Simulation summary

NbVC2 (R-3m) / r²SCAN (remark: the magnetic order is undecided) / net moment: 0.00 μB per atom